Simulation summary

Formula & System & Theory & Remark & Result \\
\hline
dried amorphous SiO2, with strained, exposed Si and 1.4 free OH per nm² & reaction HfCl4 → HfCl3* + Cl* at a full inhibitor layer of aniline (bound by aniline → C6H6N* + H*; 1.4 per nm²), 1.45 nm² cell, gas at 10 Pa & transition-state theory on rev-vdW-DF2//r2SCAN+rVV10 & not checked against measurements; an unconfirmed saddle; one patch of a glass that a learned potential made; the slab has a lower form; with estimated vibrations & log10 of the rate constant of the reaction from the adsorbed state in s⁻¹ (250 °C) 1.7 \\
amorphous HfO2 with 6.7 OH per nm² & reaction HfCl4 → HfCl3* + Cl* at a full inhibitor layer of methanesulfonic acid (bound by MeSO3H + OH* → CH3SO3* + H2O; 4.2 per nm²), less one molecule per cell,, 1.19 nm² cell, gas at 10 Pa & transition-state theory on rev-vdW-DF2//r2SCAN+rVV10 & not checked against measurements; one patch of a glass that a learned potential made; the reference layer relaxed to a lower form; with estimated vibrations & log10 of the rate constant of the reaction from the adsorbed state in s⁻¹ (250 °C) 3.1 \\
amorphous Si3N4 with 4.3 NH2 and 4.3 NH per nm² & reaction [C7H5O2]* + MoO2Cl2 → Cl* + [C7H5O2]MoO2Cl at a full inhibitor layer of benzoic acid (bound by PhCOOH + NH2* → C7H5O2* + NH3; 4.3 per nm²), less one molecule per cell,, 1.16 nm² cell, gas at 10 Pa & transition-state theory on rev-vdW-DF2//r2SCAN+rVV10 & not checked against measurements; from a constrained structure, not a true saddle; its edge-sharing tetrahedra may be unusually reactive; one patch of a glass that a learned potential made; the slab has a lower form; the true top may be higher; with estimated vibrations & log10 of the rate constant of the reaction from the adsorbed state in s⁻¹ (400 °C) 1.4 \\
clean W(110) & reaction [C2H3O2]* + Hf(MeCp)2Me(OMe) → Me* + [C2H3O2]Hf(MeCp)2(OMe)* (Hf(MeCp)2Me(OMe) = methoxo(methyl)bis(methylcyclopentadienyl)hafnium) at a full inhibitor layer of acetic acid (bound by AcOH → C2H3O2* + ½ H2; 7.4 per nm²), less one molecule per cell,, A = 1.48 nm², P = 10 Pa & transition-state theory on rev-vdW-DF2//r2SCAN+rVV10 & not checked against measurements; from a constrained structure, not a true saddle; with estimated vibrations & log10 of the rate constant of the reaction from the adsorbed state in s⁻¹ (250 °C) -36.2 \\
amorphous Al2O3 with 7.2 OH per nm² & reaction O-H* + RuCpEt(CO)2 → O-Ru(C5H5)(CO)2* + C2H6 (RuCpEt(CO)2 = dicarbonyl(cyclopentadienyl)(ethyl)ruthenium), 1.11 nm² cell, gas at 10 Pa & transition-state theory on rev-vdW-DF2//r2SCAN+rVV10 & this method missed its lab check on sticking probabilities; includes a surface proton's move; one patch of a glass that a learned potential made; the saddle may be that of another motion; the slab has a lower form; with estimated vibrations & log10 of the rate constant of the reaction from the adsorbed state in s⁻¹ (250 °C) -2.8 \\